Simulation summary

Formula; Symmetry; Theory; Hole mass (harmonic mean over directions) [m_e]
monoclinic GeSi₅C₆; Cm, No. 8; GFN1-xTB (tight binding); 0.703